Computed values

With r2SCAN, we obtain for the 119Sn Mössbauer parameters of GePd12Sn3 (P4/mmm, no. 123) a mean isomer shift δ with respect to CaSnO3 or SnO2 of 1.71 mm/s.